Calculated properties

r2SCAN meta-GGA predicts that a Ga atom (bonded to 4 O at 1.82 to 1.85 Å) (the higher in coupling of 2 such) in amorphous oxide of In and Ga in the atomic ratio 1:5 (quenched sample no. 2, free of defects) (remark: such values missed their lab check; a learned potential made the glass) has a NQCC C_Q for Ga-71 of -9.3 MHz and a quadrupolar asymmetry parameter ηQ of 0.59.
r2SCAN meta-GGA gives a Ga atom (bonded to 5 O; 3.55 Å from the defect) at interstitial H (charge +1; as a hydroxyl; nearest metals Zn at 2.4 Å, Zn at 2.5 Å, Zn at 2.6 Å, Ga at 2.6 Å and In at 2.6 Å) in melt-quenched amorphous InGaZnO₄ (quench rate 270 K/ps) (remark: such values missed their lab check; a learned potential made the glass) a NQCC C_Q for Ga-71 of -12.5 MHz and a quadrupolar asymmetry parameter ηQ of 0.84.
r2SCAN meta-GGA predicts that a Ga atom (bonded to 4 O; 2.85 Å from the defect) at an O vacancy holding one H (charge +1; as H on metal; the missing O was bonded to 2 In and 1 Ga; nearest metals In at 1.8 Å, In at 2.0 Å, Ga at 2.8 Å, In at 3.6 Å and Ga at 3.7 Å) in amorphous In-Ga oxide (In:Ga = 1:1) (remark: such values missed their lab check; a learned potential made the glass; includes a lasting rearrangement of the glass) has a NQCC C_Q for Ga-71 of -18.6 MHz and a quadrupolar asymmetry parameter ηQ of 0.68.
HSE06 on r²SCAN geometries gives a Ga atom (bonded to 4 O at 1.80 to 1.89 Å) (the lower in coupling of 2 such) in amorphous multicomponent oxide with In, Ga and Zn cations in a mole ratio of 2:2:1 (quenched sample no. 4, free of defects) (remark: such values missed their lab check; a learned potential made the glass) a NQCC C_Q for Ga-71 of -17.9 MHz.
LAK on r²SCAN geometries predicts that a Ga atom (bonded to 5 O at 1.87 to 2.09 Å) in amorphous Ga-Zn oxide (Ga:Zn = 5:1) (defect-free, quenched sample 1) (remark: such values missed their lab check; a learned potential made the glass) has a NQCC C_Q for Ga-71 of -24.5 MHz.
LAK on r²SCAN geometries gives a Ga atom (bonded to 4 O; 3.96 Å from the defect) at an O vacancy holding one H (charge -1; as H on metal; the missing O was bonded to 2 In, 1 Ga and 1 Zn; nearest metals Ga at 1.8 Å, In at 1.9 Å, Zn at 2.6 Å, In at 3.0 Å and Ga at 3.6 Å) in amorphous multicomponent oxide with In, Ga and Zn cations in a mole ratio of 1:3:2 (remark: such values missed their lab check; a learned potential made the glass; it may ionize in a larger cell; metals trap two of the electrons, and in HSE06 such forms are almost never as stable as charge +1) a NQCC C_Q for Ga-71 of -20.6 MHz.
LAK on r²SCAN geometries gives a Ga atom (bonded to 5 O; to 6 O without the defect; 2.78 Å from the defect) at interstitial H (charge +1; as a hydroxyl; nearest metals Ga at 2.5 Å, Ga at 2.7 Å, Ga at 2.8 Å, Ga at 2.8 Å and Ga at 2.8 Å) in amorphous Ga2O3 (remark: such values missed their lab check; a learned potential made the glass) a NQCC C_Q for Ga-71 of 18.4 MHz.
HSE06 on r²SCAN geometries predicts that a Ga atom (neighbours O at 1.82, 1.84, 1.86 and 1.89 Å; nearest metal Zn at 2.87 Å; 2.94 Å from the defect) at interstitial H (charge +1; as a hydroxyl; nearest metals Ga at 2.4 Å, Ga at 2.7 Å, In at 2.7 Å, Zn at 2.8 Å and Ga at 2.9 Å) in amorphous multicomponent oxide with In, Ga and Zn cations in a mole ratio of 2:3:1 (remark: such values missed their lab check; a learned potential made the glass) has a NQCC C_Q for Ga-71 of 19.0 MHz and a quadrupolar asymmetry parameter ηQ of 0.78.
r2SCAN meta-GGA predicts that a Ga atom (bonded to 4 O; to 5 O without the defect; 2.81 Å from the defect) at interstitial H (charge +1; as a hydroxyl; nearest metals In at 2.6 Å, In at 2.6 Å, In at 2.7 Å, Ga at 2.8 Å and Ga at 2.9 Å) in amorphous multicomponent oxide with In, Ga and Zn cations in a mole ratio of 3:1:2 (remark: such values missed their lab check; a learned potential made the glass) has a NQCC C_Q for Ga-71 of 20.8 MHz and a quadrupolar asymmetry parameter ηQ of 0.31.
LAK on r²SCAN geometries predicts that a Ga atom (bonded to 4 O; 3.58 Å from the defect) at an O vacancy holding two H (charge +2; as one H on metal and a hydroxyl; the missing O was bonded to 3 In; nearest metals In at 2.1 Å, In at 2.5 Å, Zn at 2.8 Å, In at 2.9 Å and Zn at 3.4 Å) in amorphous In-Ga-Zn oxide (In:Ga:Zn = 4:2:3) (remark: such values missed their lab check; a learned potential made the glass) has a NQCC C_Q for Ga-71 of 15.9 MHz.
r2SCAN meta-GGA predicts that a Ga atom (bonded to 6 O; 3.71 Å from the defect) at interstitial H (charge -1; as H on metal; nearest metals Ga at 1.6 Å, Ga at 2.9 Å, Ga at 3.1 Å, In at 3.2 Å and In at 3.2 Å) in amorphous multicomponent oxide with In, Ga and Zn cations in a mole ratio of 1:4:1 (remark: such values missed their lab check; a learned potential made the glass; usually not the lowest form at this charge; includes a lasting rearrangement of the glass) has a NQCC C_Q for Ga-71 of -19.9 MHz and a quadrupolar asymmetry parameter ηQ of 0.58.
LAK on r²SCAN geometries gives a Ga atom (bonded to 4 O; to 5 O without the defect; 2.38 Å from the defect) at an O vacancy holding two H (charge +2; as one H on metal and a hydroxyl; the missing O was bonded to 1 In, 2 Ga and 1 Zn; nearest metals Zn at 1.8 Å, In at 2.0 Å, Ga at 2.4 Å, Ga at 2.8 Å and Ga at 3.2 Å) in amorphous multicomponent oxide with In, Ga and Zn cations in a mole ratio of 1:2:1 (remark: such values missed their lab check; a learned potential made the glass; includes a lasting rearrangement of the glass) a NQCC C_Q for Ga-71 of 23.1 MHz.
LAK on r²SCAN geometries gives a Ga atom (bonded to 4 O at 1.81 to 1.91 Å) in amorphous multicomponent oxide with In, Ga and Zn cations in a mole ratio of 2:1:1 (quenched sample no. 1, free of defects) (remark: such values missed their lab check; a learned potential made the glass) a NQCC C_Q for Ga-71 of 16.9 MHz.
LAK on r²SCAN geometries predicts that a Ga atom (bonded to 4 O; 3.02 Å from the defect) at an O vacancy (charge 0; the missing O was bonded to 2 In and 1 Ga; nearest metals Ga at 1.6 Å, In at 1.9 Å, In at 2.4 Å, Ga at 3.0 Å and Ga at 3.4 Å) in amorphous In-Ga oxide (In:Ga = 1:2) (remark: such values missed their lab check; a learned potential made the glass) has a NQCC C_Q for Ga-71 of -14.6 MHz.